Computed values

Task: estimate the finite-field PBEsol result for those unreacted O-H bonds that were held in place (2 per cell) around the step O-H* + O-Hf(C5H5)(NMe2)2* → (O)2Hf(C5H5)(NMe2)* + HNMe2 (earlier: HfCp(NMe2)3 binds at O-H and loses NMe2 as HNMe2) on amorphous SiO<sub>2</sub> with a surface OH density of 4.1 nm⁻² (cell area 1.5 nm²) (remark: not checked against measurements; one small patch, and a learned potential made the glass; each bond is taken as a local mode).
Answer: integrated molar absorption coefficient summed over their IR stretching bands (before the step, field normal to the surface) 15 km/mol